First-principles data

Formula  Space group  Functional  Heat of formation [eV per atom]
CaSr11Sb9  Iba2  r2SCAN+rVV10  -1.24
PbBa2B2S6  C2/m  r2SCAN+rVV10  -1.28
CuBa2LiP2  P-6m2  DFT-r2SCAN  -0.97
SrCa2YRh  P4/mmm  DFT-r2SCAN  -0.26
CuMn2Te4  Fd-3m  r2SCAN+rVV10  -0.38
Ni2CoHf3  P4/mmm  DFT-r2SCAN  -0.39
K4NaU3O12  Im-3m  DFT-r2SCAN  -2.81
Rb2Ga2Sb2O7  P-3m1  DFT-r2SCAN  -1.85
ZrPu3K4S8  R-3m  r2SCAN+rVV10  -1.91
Pb2SmAl3O8  Pn-3m  DFT-r2SCAN  -2.81
PuAc3Rb4Te8  R-3m  r2SCAN+rVV10  -1.68
Bi2ZnSr2  Pbcm  r2SCAN+rVV10  -0.86